Calculations on Cd5H2F12 (space group C2/m, monoclinic) with HSE06+D3 yield an atomic volume of 12.7 Å^3/atom.
Calculations on MgPdTeO6 (space group P-31c, trigonal) with r²SCAN yield a density of 5.83 g/cc, a formation energy with respect to competing phases of -13 meV atom⁻¹ and an E_coh of 4.14 eV per atom.
Calculations on 3R-molybdenum(IV) telluride (space group R3m, rhombohedral) with the study of doping limits (r2SCAN+rVV10, against HSE06's band edges) yield an E_F − E_V at the p-type doping limit of -0.87 eV and an n-type doping limit below the CBM of -0.66 eV.
Calculations on V6NiGe (space group Pm-3) with PBEsol yield a rigidity modulus of 93 GPa and a tensile modulus of 243 GPa.
With r²SCAN, we obtain for BaSr8Mo3O18 (space group P1, triclinic) a density of 5.43 g/cc, a formation energy with respect to competing phases of 1 meV atom⁻¹ and an E_coh of 5.68 eV per atom.
Calculations on Rh3Pb3Bi4 (space group I4/mcm, tetragonal) with r2SCAN+rVV10 yield an atomic volume of 23.4 Å^3/atom.
With r²SCAN, we obtain for RhHfTe (space group P4/nmm, tetragonal) a rigidity modulus of 24 GPa and a tensile modulus of 64 GPa.
With r²SCAN, we obtain for Ca8Ti7TcO24 (space group P-1, triclinic) a ΔE_f of -3.32 eV per atom.